Simulation summary

formula & symmetry & case & method & remark & result \\
\hline
AlH$_3$ on Al$_3$Ta(110) with Al termination and an Ta precoverage of 17.9 per nm² & - & slab cell with a surface area of 1.4 nm² & RPBE//rev-vdW-DF2 & the same calculation in rev-vdW-DF2 missed its lab check on clean surfaces; an adsorbed state may be short-lived & E$_{ad}$ (negative = bound) -3.40 eV; E$_{ads}$ − E$_{ads}$(clean surface), positive if weaker -1.63 eV \\
tetragonal Pt$_2$Si & I4/mmm, #139 & pair made of the O interstitial and a Si vacancy, in a hole beside the vacant site & LAK + defect scattering theory & not checked against measurements & average residual resistivity per at.% over crystal directions, dilute limit 24.6 μΩ cm per at.% \\
ferroelectric orthorhombic Hf$_{0.5}$Zr$_{0.5}$O$_2$ (space group Pca21) with 3.12% of the anion sites occupied by Se & - & stress-free, one Hf$_{16}$Zr$_{16}$O$_{62}$Se$_2$ SQS, homogeneous ferroelectric reversal, oxygen shifting across the cation planes via the Pbcm phase & DFT (LDA) & not checked against measurements & energy barrier to polarisation reversal, ΔE$_b$ 92.9 meV per formula unit; energy of the switched state referenced to the as-built state, dopants staying on the same sites -1.2 meV per formula unit; P$_s$ = ΔP/2 along the c axis 56.2 μC/cm² \\
α-In$_2$Se$_3$-prototype In$_2$S$_3$ bilayer (top layer fourfold side up, bottom layer fourfold side down) sliding from AbBcA BaCcB to AbBcA CbAaC & - & strain: +4% biaxial, stacking order: bottom → top, anions: uppercase & optB86b-vdW & not checked against measurements & line energy of a shear domain wall in the Frenkel-Kontorova model 0.766 eV/nm; tensile domain wall energy γ$_{DW}$ from the Frenkel-Kontorova model 1.356 eV/nm; FK-model width of a tensile domain boundary 4.78 nm \\
YAG (Y3Al5O12) & Ia-3d & interstitial Cl & r²SCAN with HSE06 band edges & a lower state may be missing; a charge may not be stable; the host's gap may be too narrow; the guest may have taken a host atom's site & double donor level (+/2+) above E$_v$ 1.13 eV; double donor level (+/2+) below E$_c$ 5.12 eV \\
monoclinic ZrO$_2$ & - & Cd dopant on a Zr site, net magnetization 1 μB (q = +1), 0 μB (q = 0) & HISS + one-dimensional multiphonon theory with HSE06 coupling & the same atoms are lower as another defect; the carrier changes its orbital on the way; the host also self-traps holes; from an extrapolated curve; near or past the s-wave limit, so it only shows fast capture; such values missed their lab check badly, and real capture can be far faster & direct non-radiative multiphonon capture cross-section for holes at 300 K, defect initially in charge state 0 4.1e-14 cm² \\
β-Si3N4(0001) with 6.0 OH and 6.0 NH per nm² & - & band of the antisymmetric Hf-N stretch of N bonded to two C and Hf (mixed with the rock of CH3 bonded to N; symmetric N-C stretch of CH3 bonded to N; 2 modes per cell) at the reacting site after the step O-H* + Hf(NMe2)4 → O-Hf(NMe2)3* + HNMe2, 1.5 nm² cell & rev-vdW-DF2 & the product may have lower forms & mean bond length ⟨r⟩ of the stretching bonds 2.022 Å \\
adsorbed HF on Ir(100) & - & - & optB88-vdW//rev-vdW-DF2 & the same calculation in rev-vdW-DF2 missed its lab check & E$_{ad}$ (negative = bound) -0.20 eV \\
HfZrO$_4$ & Pc, #7 & pair made of a Sc dopant on a Hf site and a Ta dopant on a Hf site, chemically ordered alloy, most stable configuration at every charge state & hybrid DFT (HSE06) & the supercell may bias an open shell's anisotropy; not checked against measurements & formation energy change ΔE$_{form}$ at the VBM for defect charge -1 and a -1.5% hydrostatic change in cell volume -16 meV; formation energy change ΔE$_{form}$ at the VBM for defect charge -1 and a +1.5% hydrostatic change in cell volume 17 meV; E$_{form}$(ε$_{biax}$ = -2%) − E$_{form}$(ε$_{biax}$ = 0), (001) plane, q = -1, E$_F$ = E$_V$ -101 meV; E$_{form}$(ε$_{biax}$ = +2%) − E$_{form}$(ε$_{biax}$ = 0), (001) plane, q = -1, E$_F$ = E$_V$ 46 meV; ΔE$_f$ (q = -1, E$_F$ = E$_{VBM}$) at -1% strain under uniaxial stress along [100] -43 meV; ΔE$_f$ (q = -1, E$_F$ = E$_{VBM}$) at +1% strain under uniaxial stress along [100] 36 meV \\
HfO2/SiO2 on Si(110) & - & Si atom (bonded to 4 O at 1.60 to 1.73 Å; 2.3 Å from the defect's centre; 1.1 Å into the amorphous SiO2 from the Si/SiO2 interface at the channel's lower face) at interstitial H (charge +1; 1.5 Å into the amorphous SiO2 from the Si/SiO2 interface at the channel's lower face) in a stack & PBEsol ΔSCF on HSE06 geometries & atoms' shifts narrowly missed their lab check; one small model of the interface; the frozen core made Si's shifts 12% too large in test molecules; includes this model's interface dipole & silicon 2p core-electron binding energy relative to its average inside the Si with the defect absent 3.99 eV; Si 2p binding energy shift due to initial-state effects, relative to the line averaged over the silicon interior before the defect is introduced 2.35 eV; Si 2p XPS shift, screening part (ref. average peak position inside defect-free silicon) 1.64 eV \\
amorphous Ga-Zn-O with Ga:Zn = 1:2 & - & Zn atom (bonded to 4 O at 1.86 to 2.12 Å), sample 6, generated by quenching, no defect introduced & HSE06 on r²SCAN geometries & such values missed their lab check; a learned potential made the glass & ⁶⁷Zn NQCC (C_Q) -37.2 MHz \\
amorphous indium gallium zinc oxide with an atomic ratio of In:Ga:Zn = 5:1:3 & - & O atom (bonded to 3 In and 1 Zn; 3.87 Å from the defect) at an O vacancy (charge +2; the missing O was bonded to 3 In and 1 Zn; nearest metals Zn at 2.1 Å, In at 2.5 Å, In at 2.6 Å, In at 2.8 Å and Zn at 3.1 Å) & LAK on r²SCAN geometries & such values missed their lab check; a learned potential made the glass; includes a lasting rearrangement of the glass & oxygen-17 quadrupolar coupling C_Q 0.98 MHz \\
dissociation of adsorbed Al(C$_2$H$_5$)F$_2$ into adsorbed AlF$_2$ and C$_2$H$_5$ on the Al-terminated (110) surface of D0₂₃ ZrAl$_3$ & - & - & rev-vdW-DF2 & - & aluminum-carbon distance in the activated complex (bond being broken) 2.59 Å; rigid-slab imaginary frequency at the first-order saddle point, given as a positive number 55 cm-1; Q$_{ads}$^TS (Bader, net) -1.34 e; zero-point energy contribution to the forward activation barrier -0.01 eV \\
pristine (101) facet of anatase TiO$_2$ & - & surface O atom (bonded to 2 Ti, and to Hf of the adsorbate; level with the adsorbate-free surface's top heavy atom; one of 2 alike) beside intact adsorbed HfCl4, adsorption density 0.86 nm⁻² & r²SCAN+rVV10 & - & O-Ti bond length (min) 1.92 Å; longest O–Ti bond length 2.01 Å; substrate–adsorbate bond distance d(O–Hf) 2.07 Å \\
interstitial H near the interface of ZrO2/SiO2 on Si(001) & - & 0.4 Å into the amorphous ZrO2 from interface 2, the first interface of SiO2 with ZrO2, bonded to 1 O at charge +1, bonded to 2 Zr at charge -1 & hybrid DFT (HSE06) & one site in one model; one charge is only metastable; the H stays a proton, with its electrons on the stack's own atoms; its depth differs with its charge; this method missed its lab check & 0/-1 CTL with respect to the VBM of Si -0.38 eV; trap depth below the Si conduction band, 0/-1 transition 1.50 eV; 0/-1 CTL referenced to the VBM of amorphous SiO$_2$ 3.09 eV; thermodynamic transition level (0/-1), energy below the conduction band minimum of amorphous SiO$_2$ 4.38 eV; 0/-1 CTL referenced to the VBM of amorphous ZrO$_2$ 2.72 eV; thermodynamic transition level (0/-1), energy below the conduction band minimum of amorphous ZrO$_2$ 2.34 eV \\
cubic SiC & F$\bar{4}$3m, #216 & Ta_Si substitutional defect at a 30° Shockley partial with C core, Burgers vector 1/6⟨112⟩, line along ⟨110⟩, glide plane (111), core structure: glide set, with its core atoms paired along the line, one defect per 12.3 Å of line & DFT (r2SCAN) & - & distance between tantalum and its closest atom in the bulk, charge +1 2.02 Å; q_Löwdin(Ta), bulk, defect charge +1 1.25 e \\
bare Ru(0001) & - & ordered monolayer of the phosphonic acid C6H6F9O3P (R-PO(OH)2 → RPO3H* + ½ H2, R = 1H,1H,2H,2H-perfluorohexyl) & rev-vdW-DF2 & not checked against measurements; a small difference, which magnifies errors & energy change per molecule added on taking the packing density from 2.27 to 2.65 per nm² (negative if energy is released) -3.3 eV; energy change per molecule added on taking the packing density from 2.65 to 3.17 per nm² (negative if energy is released) -3.6 eV \\
cubic BAs & F-43m & Ni on B's site, net spin 3 μB at charge 0 and 2 μB at charge -1 & DFT (r2SCAN) & such energies were too low in their lab check & vertical optical emission energy, conduction band to defect, charge 0 before capture 0.68 eV; E$_{abs}$ for electron photoemission to the conduction band from q = -1 (vertical) 0.98 eV; E$_{em}$^vert (h⁺ capture, initial q = -1) 0.40 eV; vertical valence-band-to-defect transition energy, initial charge 0 0.70 eV \\
aqueous-phase [Cr(C$_2$H$_8$N$_2$)$_2$(H$_2$O)$_2$]3+ & - & octahedral, quartet, ligand bound by 4 amine N; ligand, in any protonation state: ethylenediamine & ωB97M-V/SMD//B3LYP-D4 with no outer waters & - & Cr partial atomic charge (IAO) 1.48 e; mean intrinsic atomic orbital charge per ethylenediamine ligand 0.57 e; mean IAO charge of the aqua ligands 0.19 e; IAO partial charge of the most positively charged hydrogen atom 0.450 e; Cr spin population 3.09 \\
gaseous ZnPh2 & - & name: diphenylzinc & G0W0@ωB97X-D3(BJ)//ωB97X-D3(BJ) & not checked against measurements & IE of occupied level 14, numbered from the top with degenerate levels merged 17.0 eV; IE of occupied level 15, numbered from the top with degenerate levels merged 17.2 eV; IE of occupied level 16, numbered from the top with degenerate levels merged 19.2 eV; IE of occupied level 17, numbered from the top with degenerate levels merged 19.3 eV; IE of occupied level 18, numbered from the top with degenerate levels merged 23.2 eV; IE of occupied level 19, numbered from the top with degenerate levels merged 26.1 eV \\
HfO$_2$($\bar{1}$11) (monoclinic, fluorinated, F coverage 18.3 nm⁻²) & - & C atom (bonded to 3 F and C; one of 2 alike) of intact adsorbed hexafluoroacetylacetone (enol), adsorption density 0.76 nm⁻² & HSE06 ΔSCF on r²SCAN+rVV10 geometries & not checked against measurements; the surface is metastable, as it has a lower form; a bond of the surface opens & C 1s chemical shift relative to C bonded to 3 F and C in gas-phase Hhfac, mean of 2 such atoms -0.22 eV \\
NH$_2$-, OH- and NH-terminated amorphous Si$_2$N$_2$O (1.7, 3.4 and 3.4 per nm², respectively) & - & O atom (bonded to C, and to Si of the surface; accepting an H bond from O) of intact adsorbed acetone, adsorption density 0.85 nm⁻² & r²SCAN ΔSCF on r²SCAN+rVV10 geometries & its lab check passed, but had no case like this; one small patch, and a learned potential made the glass; the surface is metastable, as it has a lower form & O 1s core-level binding energy (CLBE, from the surface's pre-adsorption vacuum level, aligned to one measured peak) 536.87 eV; O 1s CLS relative to the substrate component 0.52 eV; O 1s BE shift from the substrate line (initial-state part only) 0.33 eV; O 1s final-state shift vs. the substrate line 0.19 eV \\
thermal ALD of RhAl on Al/Rh-terminated RhAl(110) from [RhCl(PF3)2]2, then Al(N(CH3)2)3, then H2 & - & doses: 10 Pa for 2 s then 100 Pa for 10 s then 100 Pa for 10 s, with 5 s purges & a mean-field microkinetic model on RPBE//rev-vdW-DF2 (worse than guessing on published processes) & this model missed its lab check; growth from the precursor alone may be false; self-limited growth, off the film's composition & net Al deposition per ALD cycle at 300 °C 0.25 atoms/nm² \\
F on O's site in amorphous In-Ga oxide (In:Ga = 1:1) & - & mean over sites & HISS + transition-state theory with r²SCAN prefactors & a learned potential made the glass; not checked against measurements; a lower hop is often missed; one hop doesn't show how mobile it is & log10(rate/s⁻¹) of the lowest-barrier F hop to a new site, q = +1, T = 100 °C -5.1; log10(rate/s⁻¹) of the lowest-barrier F hop to a new site, q = +1, T = 250 °C 0.0; log10(rate/s⁻¹) of the lowest-barrier F hop to a new site, q = +1, T = 400 °C 2.9 \\